Calculated properties

compound, symmetry, system, theory, theoretical E_gap [eV]
HfScAu8Zn2, "P-1, triclinic", at 4.5 GPa, HSE12s, 0.00